Computed values

Crystal, Space group, System, Functional, Density of states within about 0.2 eV of the Fermi level [states/eV per atom]
HfNi2Si2, I4/mmm, uniaxial strain ε = +0.75% along [100], LAK, 0.487
MoWCo4Ni2, Cmmm, -, v2-sregTM, 1.125